DFT results

rev-vdW-DF2//r2SCAN+rVV10 run on α-AlF3(01-12) at its sixfold-coordinated site, reaction Al(tfac)2* + F* + Htfac(g) → Al(tfac)3* + HF(g) (tfac = trifluoroacetylacetonate) at a top Al atom (originally bonded to 6 F), cell area 1.92 nm² (remark: not checked against measurements; a state may be metastable) finished: reaction energy of the ligand uptake step = 1.68 eV
rev-vdW-DF2//r2SCAN+rVV10 run on AlN(0001), with three F for every four top Al atoms, reaction Al(OCH3)* + F* + CH3OH(g) → Al(OCH3)2* + HF(g) at a top Al atom (originally bonded to 3 N and 3 F), 1.33 nm² cell (remark: not checked against measurements; a state may be metastable; the polar slab has an unscreened field) finished: reaction energy of the ligand uptake step = -0.08 eV
rev-vdW-DF2//r2SCAN+rVV10 run on MgF2(110), reaction Mg* + F* + CH3COOH(g) → Mg(CH3COO)* + HF(g) at a top Mg atom (originally bonded to 5 F), 1.58 nm² cell (remark: not checked against measurements) finished: reaction energy of the ligand uptake step = -0.37 eV
RPBE//r2SCAN+rVV10 run on (100) facet of HfF4, reaction Hf(tfac)2* + F* + Htfac(g) → Hf(tfac)3* + HF(g) (tfac = trifluoroacetylacetonate) at a top Hf atom (originally bonded to 6 F), cell area 1.52 nm² (remark: not checked against measurements; a state may be metastable; crowded by its periodic images) finished: reaction energy of the ligand uptake step = 2.23 eV
r2SCAN+rVV10 run on SrF2(111), reaction Sr* + F* + CF3COOH(g) → Sr(CF3COO)* + HF(g) at a top Sr atom (originally bonded to 7 F), 1.29 nm² cell (remark: not checked against measurements) finished: reaction energy of the ligand uptake step = -0.14 eV
ωB97M-V//r2SCAN+rVV10 run on bare anatase TiO2(101), reaction Ti* + Hdmae(g) → Ti(dmae)* + H* (on O) (dmae = 2-dimethylaminoethoxide) at a top Ti atom (originally bonded to 5 O), cell area 1.55 nm² (remark: not checked against measurements) finished: reaction energy of the ligand uptake step = -2.10 eV
ωB97M-V//r2SCAN+rVV10 run on clean m-ZrO2(-111), reaction Zr(SCH3)3* + CH3SH(g) → Zr(SCH3)4* + H* (on O) at a top Zr atom (originally bonded to 6 O), cell area 1.33 nm² (remark: not checked against measurements; a state may be metastable) finished: reaction energy of the ligand uptake step = -0.91 eV
rev-vdW-DF2//r2SCAN+rVV10 run on SnF4(001), reaction SnBr* + F* + SiBr4(g) → SnBr2* + SiFBr3(g) at a top Sn atom (originally bonded to 6 F), 1.65 nm² cell (remark: not checked against measurements; a state may be metastable) finished: reaction energy of the ligand uptake step = 0.00 eV
HSE06-D3(BJ)//r2SCAN+rVV10 run on GaN(0001), with three Cl for every four top Ga atoms, reaction Ga(CF3COO)* + Cl* + CF3COOH(g) → Ga(CF3COO)2* + HCl(g) at a top Ga atom (originally bonded to 3 N and 2 Cl), 1.05 nm² cell (remark: not checked against measurements; a state may be metastable; the polar slab has an unscreened field) finished: reaction energy of the ligand uptake step = 3.65 eV
r2SCAN+rVV10 run on fluorinated (110) face of rutile-phase SnO2 carrying 9.3 fluorine atoms per square nanometer, reaction Sn* + F* + CH3SH(g) → Sn(SCH3)* + HF(g) at a top Sn atom (originally bonded to 5 O and 1 F), cell area 1.29 nm² (remark: not checked against measurements; a structure isn't fully relaxed; its electronic state is in doubt; sensitive to the slab's thickness) finished: reaction energy of the ligand uptake step = -0.08 eV
r2SCAN+rVV10 run on amorphous ZrF4 model, reaction Zr(C2H5)3* + F* + C2H6(g) → Zr(C2H5)4* + HF(g) at a top Zr atom (originally bonded to 6 F), cell area 1.39 nm² (remark: not checked against measurements; one site of one small amorphous model) finished: reaction energy of the ligand uptake step = 3.08 eV
ωB97M-V//r2SCAN+rVV10 run on fluorinated (111) surface of cubic bixbyite In2O3, 3.4 F atoms/nm², reaction In(OiPr)* + F* + iPrOH(g) → In(OiPr)2* + HF(g) at a top In atom (originally bonded to 3 O and 3 F), cell area 1.78 nm² (remark: not checked against measurements) finished: reaction energy of the ligand uptake step = -0.07 eV
ωB97M-V//r2SCAN+rVV10 run on GaF3(01-12) (6-fold coordinated site), reaction Ga(NMe2)2* + F* + Ga(NMe2)3(g) → Ga(NMe2)3* + GaF(NMe2)2(g) at a top Ga atom (originally bonded to 6 F), cell area 2.01 nm² (remark: not checked against measurements; a state may be metastable) finished: reaction energy of the ligand uptake step = -0.62 eV
HSE06-D3(BJ)//r2SCAN+rVV10 run on amorphous SiO2 containing 1.4 free OH per nm², reaction Si(Me2amd)2* + H(Me2amd)(g) → Si(Me2amd)3* + H* (on O) (Me2amd = N,N'-dimethylacetamidinate) at a top Si atom (originally bonded to 4 O), cell area 1.45 nm² (remark: not checked against measurements; a state may be metastable; another Si also takes a fifth neighbour, which the equation doesn't show; one patch of a glass that a learned potential made; the site is in a strained three-membered ring; the surface is metastable, as it has a lower form) finished: reaction energy of the ligand uptake step = 0.27 eV
rev-vdW-DF2//r2SCAN+rVV10 run on clean (111) surface of bixbyite Y2O3, reaction Y(acnac)* + Hacnac(g) → Y(acnac)2* + H* (on O) (acnac = 4-iminopent-2-en-2-olate) at a top Y atom (originally bonded to 5 O), cell area 1.94 nm² (remark: not checked against measurements; a state may be metastable) finished: reaction energy of the ligand uptake step = -1.97 eV
HSE06-D3(BJ)//r2SCAN+rVV10 run on (100) surface of HfF4 with one extra HfF4 unit, reaction Hf* + F* + Ga(NMe2)3(g) → Hf(NMe2)* + GaF(NMe2)2(g) at the added Hf atom (originally bonded to 6 F), cell area 1.52 nm² (remark: not checked against measurements) finished: reaction energy of the ligand uptake step = 0.03 eV
rev-vdW-DF2//r2SCAN+rVV10 run on FeCl2(10-14), reaction Fe(NH3)* + NH3(g) → Fe(NH3)2* at a top Fe atom (originally bonded to 5 Cl), 1.50 nm² cell (remark: not checked against measurements; its electronic state is in doubt) finished: reaction energy of the ligand uptake step = -0.77 eV
rev-vdW-DF2//r2SCAN+rVV10 run on ScF3(100) (6-fold coordinated site), reaction ScBr2* + F* + HBr(g) → ScBr3* + HF(g) at a top Sc atom (originally bonded to 6 F), cell area 1.62 nm² (remark: not checked against measurements; a state may be metastable) finished: reaction energy of the ligand uptake step = 0.82 eV
HSE06-D3(BJ)//r2SCAN+rVV10 run on (101) facet of ZnF2, reaction Zn(acac)* + F* + Sn(acac)2(g) → Zn(acac)2* + SnF(acac)(g) at a top Zn atom (originally bonded to 5 F), cell area 1.32 nm² (remark: not checked against measurements; a state may be metastable) finished: reaction energy of the ligand uptake step = -0.37 eV
r2SCAN+rVV10 run on MnCl2(10-14), reaction Mn(SCH3)* + Cl* + CH3SH(g) → Mn(SCH3)2* + HCl(g) at a top Mn atom (originally bonded to 5 Cl), 1.58 nm² cell (remark: not checked against measurements) finished: reaction energy of the ligand uptake step = 0.42 eV
r2SCAN+rVV10 run on CoCl2(10-14) with one added CoCl2 unit, reaction Co* + NMe3(g) → Co(NMe3)* at the added Co atom (originally bonded to 4 Cl), 1.49 nm² cell (remark: not checked against measurements) finished: reaction energy of the ligand uptake step = -2.15 eV
rev-vdW-DF2//r2SCAN+rVV10 run on MgCl2(10-14), reaction Mg* + Cl* + Htfac(g) → Mg(tfac)* + HCl(g) (tfac = trifluoroacetylacetonate) at a top Mg atom (originally bonded to 5 Cl), 1.56 nm² cell (remark: not checked against measurements) finished: reaction energy of the ligand uptake step = -0.06 eV
RPBE//r2SCAN+rVV10 run on m-HfO2(-111) chlorinated to 9.2 Cl per nm², reaction Hf(OiPr)* + Cl* + iPrOH(g) → Hf(OiPr)2* + HCl(g) at a top Hf atom (originally bonded to 4 O and 3 Cl), cell area 1.31 nm² (remark: not checked against measurements; a state may be metastable; includes the strain of a crowded layer; may include a rearrangement of the surface) finished: reaction energy of the ligand uptake step = 0.19 eV
rev-vdW-DF2//r2SCAN+rVV10 run on amorphous HfOF2 model, reaction HfI2* + F* + SiI4(g) → HfI3* + SiFI3(g) at a top Hf atom (originally bonded to 6 F), cell area 1.39 nm² (remark: not checked against measurements; a state may be metastable; one site of one small amorphous model) finished: reaction energy of the ligand uptake step = -0.05 eV
ωB97M-V//r2SCAN+rVV10 run on (110) facet of CuBr, reaction Cu* + Br* + HCl(g) → CuCl* + HBr(g) at a top Cu atom (originally bonded to 3 Br), cell area 1.78 nm² (remark: not checked against measurements; the whole slab distorted, so it may not be the real surface) finished: reaction energy of the ligand uptake step = 0.25 eV
r2SCAN+rVV10 run on clean β-Ga2O3(010), reaction GaCl3* + TMEDA(g) → GaCl3(TMEDA)* (TMEDA = tetramethylethylenediamine) at a top Ga atom (originally bonded to 3 O), cell area 1.37 nm² (remark: not checked against measurements; a state may be metastable; the surface is metastable, as it has a lower form) finished: reaction energy of the ligand uptake step = -1.64 eV
RPBE//r2SCAN+rVV10 run on bare CuO(111) surface, reaction CuCl2* + NH3(g) → CuCl2(NH3)* at a top Cu atom (originally bonded to 3 O), cell area 1.39 nm² (remark: not checked against measurements; a state may be metastable; its electronic state is in doubt; r2SCAN+rVV10 distorts this crystal's cell) finished: reaction energy of the ligand uptake step = -0.45 eV
rev-vdW-DF2//r2SCAN+rVV10 run on (10-10) facet of LaCl3, reaction La* + Cl* + HNMe2(g) → La(NMe2)* + HCl(g) at a top La atom (originally bonded to 8 Cl), cell area 1.96 nm² (remark: not checked against measurements) finished: reaction energy of the ligand uptake step = 1.39 eV
rev-vdW-DF2//r2SCAN+rVV10 run on (111) facet of CaF2, reaction Ca* + F* + SiH4(g) → CaH* + SiH3F(g) at a top Ca atom (originally bonded to 7 F), cell area 1.52 nm² (remark: not checked against measurements) finished: reaction energy of the ligand uptake step = 1.36 eV